First-principles data

At the GW (G₀W₀@PBE) level, RbKAlF5 (space group Pmmm) shows a calculated widest gap near the Fermi level of 10.14 eV and a calculated gap between filled and empty levels of 10.14 eV. At the SevenNet-0 (machine-learned potential) level, Fe5Al4Si (space group P4/mmm) shows a shear modulus (Hill average) of 66.99 GPa, a Young's modulus (Hill average) of 179.0 GPa, an elastic constant C11 of 253.5 GPa, an elastic constant C12 of 158.0 GPa, an elastic constant C13 of 150.8 GPa and an elastic constant C33 of 215.8 GPa.